First-principles data

| crystal | space group | system | functional | remark | result |
|---|---|---|---|---|---|
| ordered InP0.25As0.75 | Pmm2, No. 25 | (001) biaxial strain, ε = +3.6% | PET-OMat-S (machine-learned potential) | - | lowest zone-center optical phonon frequency (negative if imaginary) 52.03 cm^-1 |
| FeMnNiPt | P4/mmm | - | DFT (PBEsol) | - | average DOS within approximately ±0.2 eV of the Fermi level 1.174 states/eV per atom; near-E_F spin polarization -34.23 %; largest atomic spin magnetic moment 3.193 μB |
| SbAlSe2Te | - | ultrathin sheet | DFT (r2SCAN) | doubtful | E_vac − E_VBM 5.17 eV |
| ordered Sn0.25Si0.75 | R3m, No. 160 | - | GFN1-xTB (tight binding) | - | V/N 24.1 Å³ per atom |
| SbGaS2Te | Imm2, No. 44 | - | PET-MAD-S 1.6 (machine-learned potential) | - | V/N 31.2 Å³ per atom |
| Mn2Fe2PdNi3 | Pmmm, No. 47 | - | AM05 | - | net magnetization 1.83 μB/atom |
| orthorhombic YCrO3 | - | nonmagnetic calculation | PBE+U | - | calculated band gap 0.00 eV |
| La3Sc | Imm2, No. 44 | under uniaxial strain of +2.4% in the [010] direction | DFT (PBEsol) | - | average electron speed at the Fermi level 2.148 10⁵ m/s; strain energy 2.398 meV atom⁻¹; σ_uniaxial (tensile > 0) 1.136 GPa |
| MoTaTe4 | P-6m2, No. 187 | (0001) biaxial strain, ε = -1% | rev-vdW-DF2 | - | lattice constant a 3.570 Å; c-axis lattice parameter 13.99 Å; calculated density 8.469 g/cc; ⟨d_NN⟩ 2.762 Å; minimum distance from Te to its nearest neighbors 2.737 Å; maximum first-shell bond length around tellurium 2.786 Å |
| ScCu2InO4 | C2/m, No. 12 | - | r²SCAN0 | - | calculated band gap 3.52 eV |
| Al4AsN3 | Cm, No. 8 | - | DFT (LDA) | - | V/N 12.8 Å³ per atom |
| Sr2SnTiO6 | Fm-3m, No. 225 | pressurized to 15 GPa | GLLB-SC | doubtful | effective mass of electrons 2.89 m₀ |